{"compound": "LiNi5 intermetallic", "space_group": "R32, No. 155", "system": "treated as non-magnetic", "method": "r2SCAN meta-GGA", "density of states N(E) averaged over approximately E_F ± 0.4 eV [states/eV per atom]": 1.863}